Calculated properties

Calculations on SrIr (Cmcm, orthorhombic) with r2SCAN yield an unscreened Drude plasma energy of 3.45 eV, a lowest principal unscreened plasma frequency of 2.77 eV, a lowest bulk plasmon energy of 8.83 eV, an α_s (opaque sample) of 59 %, a visible transmittance T_vis at a film thickness of 10 nm of 32 % and a spectral width of the hyperbolic regime of 0.00 eV.
Calculations on La3PtIn3Ge2 (P-62m) with r2SCAN yield an unscreened Drude plasma energy of 2.80 eV, a lowest principal unscreened plasma frequency of 2.70 eV, a lowest bulk plasmon energy of 13.05 eV, an α_s (opaque sample) of 46 %, a visible transmittance T_vis at a film thickness of 10 nm of 22 % and a spectral width of the hyperbolic regime of 0.00 eV.
Calculations on NbCuGe (Pnma, orthorhombic) with r2SCAN yield an unscreened Drude plasma energy of 1.97 eV, a lowest principal unscreened plasma frequency of 1.82 eV, a lowest bulk plasmon energy of 19.00 eV, an α_s (opaque sample) of 46 %, a visible transmittance T_vis at a film thickness of 10 nm of 22 % and a spectral width of the hyperbolic regime of 0.00 eV.
With r2SCAN, we obtain for TiTaMoRh (F-43m) an unscreened Drude plasma energy of 3.93 eV, a lowest bulk plasmon energy of 10.58 eV, an α_s (opaque sample) of 38 %, a visible transmittance T_vis at a film thickness of 10 nm of 8 % and a ⟨ε_2^inter⟩ (800–2500 nm) of 40.
With r2SCAN, we obtain for La2PdAg (P21/m, monoclinic) an unscreened Drude plasma energy of 3.62 eV, a lowest principal unscreened plasma frequency of 3.12 eV, a lowest bulk plasmon energy of 10.79 eV, a −ε′/ε″ (633 nm) of 0.30, an α_s (opaque sample) of 42 % and a visible transmittance T_vis at a film thickness of 10 nm of 37 %.
With r2SCAN, we obtain for SrCu2Sb2 (C2/m, monoclinic) an unscreened Drude plasma energy of 2.07 eV, a lowest principal unscreened plasma frequency of 1.36 eV, a lowest bulk plasmon energy of 13.09 eV, an α_s (opaque sample) of 49 %, a visible transmittance T_vis at a film thickness of 10 nm of 23 % and a spectral width of the hyperbolic regime of 0.00 eV.
Calculations on TiRh8Sn2 (Immm, orthorhombic) with r2SCAN yield an unscreened Drude plasma energy of 3.13 eV, a lowest principal unscreened plasma frequency of 2.58 eV, a −ε′/ε″ (633 nm) of 0.30, an α_s (opaque sample) of 32 %, a visible transmittance T_vis at a film thickness of 10 nm of 14 % and a spectral width of the hyperbolic regime of 0.00 eV.
With r2SCAN, we obtain for Rh2PdSi (P4/mmm, tetragonal) an unscreened Drude plasma energy of 5.93 eV, a lowest principal unscreened plasma frequency of 3.69 eV, a lowest bulk plasmon energy of 18.91 eV, a −ε′/ε″ (633 nm) of 0.48, an α_s (opaque sample) of 34 % and a visible transmittance T_vis at a film thickness of 10 nm of 24 %.
Calculations on La2Ru3IrGe4 (P-4m2) with r2SCAN yield an unscreened Drude plasma energy of 3.68 eV, a lowest principal unscreened plasma frequency of 2.95 eV, a lowest bulk plasmon energy of 14.61 eV, an α_s (opaque sample) of 51 %, a visible transmittance T_vis at a film thickness of 10 nm of 27 % and a spectral width of the hyperbolic regime of 0.00 eV.
Calculations on TaNbMo3 (C2/m) with r2SCAN yield an unscreened Drude plasma energy of 6.66 eV, a lowest principal unscreened plasma frequency of 6.18 eV, a lowest bulk plasmon energy of 10.99 eV, a −ε′/ε″ (633 nm) of 0.14, an α_s (opaque sample) of 32 % and a visible transmittance T_vis at a film thickness of 10 nm of 15 %.
With r2SCAN, we obtain for La2Cu3AuSn4 (P-4m2) an unscreened Drude plasma energy of 4.16 eV, a lowest principal unscreened plasma frequency of 3.65 eV, a lowest bulk plasmon energy of 12.92 eV, a −ε′/ε″ (633 nm) of 0.04, an α_s (opaque sample) of 41 % and a visible transmittance T_vis at a film thickness of 10 nm of 24 %.
With r2SCAN, we obtain for Ti2IrAu (P4/mmm, tetragonal) an unscreened Drude plasma energy of 4.46 eV, a lowest principal unscreened plasma frequency of 2.97 eV, a lowest bulk plasmon energy of 12.43 eV, an α_s (opaque sample) of 41 %, a visible transmittance T_vis at a film thickness of 10 nm of 24 % and a spectral width of the hyperbolic regime of 0.00 eV.